* hafnium zirconium oxide (HfZrO4) (Pc, no. 7), tungsten–gallium defect pair (W_Hf–Ga_Hf), polar orthorhombic phase, Hf and Zr in alternate (001) planes, charge 0, spin 1/2, about C1 symmetry, nucleus: W with 7 O at 1.89 to 2.28 Å, part of the defect and with the most spin: PBEsol on HSE06 geometries (remark: transition-metal guests' couplings missed their lab check; the orbital term is left out, and may be large; the isotropic part lacks core polarization) anisotropic ¹⁸³W hyperfine coupling constant b (A∥ = a + 2b) -33.7 MHz